First-principles data

Crystal; Symmetry; Functional; Result
Cs3Sc2CrTe6; C2/m; r2SCAN+rVV10; "electron effective mass at 10° from [101̄] 1.1 m₀; me*[010] 1.9 m₀; electron effective mass at 2° from [101] 4.1 m₀"
monoclinic Os₂Bi₅O₁₂; C2/m, No. 12; r²SCAN; "electron mass 3° off the a-axis 7.1 m₀; me*[010] 15 m₀; me* (3° from c*) 32 m₀"
tetragonal NpOAt; P4/nmm, No. 129; r2SCAN+rVV10; ab-plane effective electron mass 6.7 m₀
TmAgSe2; P212121; r²SCAN; "a-axis electron effective mass 0.42 m₀; me*[010] 1.6 m₀; electron effective mass along [001] 2.4 m₀"
monoclinic FeTl₃Na₃O₈; C2/m, No. 12; r²SCAN; "me*[010] 0.34 m₀; a-axis electron effective mass 0.44 m₀; effective electron mass along c* 0.98 m₀"
tetragonal Ga₅AgSe₄S₄; P4̄2m, No. 111; r²SCAN; "ab-plane effective electron mass 0.22 m₀; electron effective mass along [001] 0.24 m₀"
orthorhombic DyNaSiO₄; Pnma, No. 62; r²SCAN; "electron effective mass along [001] 0.51 m₀; me*[010] 0.52 m₀; a-axis electron effective mass 0.52 m₀"
K2NiF4-type calcium orthogermanate; I4/mmm, No. 139; r²SCAN; "ab-plane effective electron mass 0.40 m₀; electron effective mass along [001] 0.63 m₀"
Li8N2Se; I41md; r²SCAN; "ab-plane effective electron mass 0.38 m₀; electron effective mass along [001] 0.37 m₀"
orthorhombic LiNbO₃ (lithium niobate); Pbcm, No. 57; r²SCAN; "electron effective mass along [001] 0.51 m₀; me*[010] 0.99 m₀; a-axis electron effective mass 1.2 m₀"
LiBi4Nb3O14; C2/c; r²SCAN; "electron mass 4° off the a-axis 2.3 m₀; me* (4° from c*) 3.5 m₀; me*[010] 7.7 m₀"
orthorhombic OsCsTeO₆; Imma, No. 74; r²SCAN; "electron effective mass along [001] 0.88 m₀; me*[010] 1.2 m₀; a-axis electron effective mass 2.0 m₀"
monoclinic NpSc₂NiO₈; C2/m, No. 12; r2SCAN+U; "me*[010] 0.58 m₀; me* (14° from c*) 1.4 m₀; electron mass 14° off the a-axis 4.9 m₀"
monoclinic Np₂KCs₃Se₆; C2/m, No. 12; r2SCAN+rVV10; a-axis electron effective mass 30 m₀
orthorhombic ZrCrCuS₄; Imma, No. 74; r²SCAN; "me*[010] 0.20 m₀; a-axis electron effective mass 0.36 m₀; electron effective mass along [001] 0.52 m₀"
monoclinic Ce₂NaK₃O₆; C2/m, No. 12; r²SCAN; "a-axis electron effective mass 17 m₀; me*[010] 18 m₀"
triclinic C₁₄H₁₇N₃S; P1̄, No. 2; r2SCAN+rVV10; "effective mass of electrons at an angle of 25° to the normal of the (100) plane 2.0 m₀; electron effective mass at 5° from [111] 9.8 m₀; electron effective mass at 22° from [011̄] 46 m₀"
monoclinic SrGeTe₃; P2₁/c, No. 14; r2SCAN+rVV10; "electron effective mass at 9° from [101̄] 0.36 m₀; me*[010] 0.55 m₀; electron effective mass at 13° from [101] 1.1 m₀"
monoclinic Li₃ZnCO₇P; P2₁, No. 4; r²SCAN; "me*[010] 0.61 m₀; electron effective mass at 27° from [101] 0.64 m₀; [101̄]-direction electron mass 0.69 m₀"
monoclinic VBaTlS₄; P2₁/m, No. 11; r2SCAN+rVV10; "me*[010] 1.2 m₀; electron effective mass at 14° from [101̄] 1.7 m₀; electron effective mass at 3° from [101] 4.1 m₀"
orthorhombic TiP₂Se₆; Fdd2, No. 43; r2SCAN+rVV10; "electron effective mass along [001] 1.5 m₀; me*[010] 4.9 m₀; a-axis electron effective mass 7.3 m₀"
RbAgInBr6; C2; r2SCAN+rVV10; "me*[010] 5.3 m₀; electron effective mass at 11° from [101] 6.8 m₀; electron effective mass at 11° from [101̄] 26 m₀"
monoclinic BeTlNaCl₄; P2₁/m, No. 11; r2SCAN+rVV10; "electron effective mass at 2° from the c axis 0.73 m₀; me*[010] 1.1 m₀; effective mass of electrons at an angle of 2° to the normal of the (100) plane 1.1 m₀"
Bi2MnGeS6; R3; r²SCAN; "ab-plane effective electron mass 1.8 m₀; electron effective mass along [001] 1.2 m₀"
orthorhombic Sr₃H₅F; Cmcm, No. 63; r²SCAN; "me*[010] 0.49 m₀; electron effective mass along [001] 0.51 m₀; a-axis electron effective mass 0.75 m₀"
monoclinic TiK₂OSe₂; C2/m, No. 12; r2SCAN+rVV10; "me* (13° from c*) 4.1 m₀; me*[010] 17 m₀; electron mass 13° off the a-axis 28 m₀"
BaBi2Ta2O9; Cmc21; r²SCAN; "electron effective mass along [001] 0.34 m₀; me*[010] 0.36 m₀"
triclinic Al₂MgTe₃Se; P1, No. 1; r2SCAN+rVV10; "electron effective mass at 2° from [110] 0.28 m₀; electron effective mass at 2° from [11̄0] 0.47 m₀; me* (2° from c*) 0.74 m₀"
monoclinic Hg₃O₅As; P2₁/c, No. 14; r²SCAN; "me*[010] 0.62 m₀; electron effective mass at 14° from [101] 1.0 m₀; electron effective mass at 12° from [101̄] 1.2 m₀"
monoclinic C₃H₉NOSi; P2₁/c, No. 14; r2SCAN+rVV10; "me*[010] 1.5 m₀; electron effective mass at 8° from the c axis 3.7 m₀; effective mass of electrons at an angle of 8° to the normal of the (100) plane 5.7 m₀"
trigonal BaAgTlF₆; P312, No. 149; r²SCAN; "ab-plane effective electron mass 0.73 m₀; electron effective mass along [001] 0.85 m₀"
monoclinic Be₂CuSrF₈; C2/m, No. 12; r²SCAN; me*[010] 15 m₀